First-principles data

1. hexagonal BaZnBe2O4 (#190), carriers: electrons: HSE06 smallest HSE06 direct gap between the first and second conduction bands near the band edge (up to 5 eV) 0.29 eV